Calculated properties

Within r2SCAN, fcc Li is found to have a N(E_F) of 0.47 per eV per atom.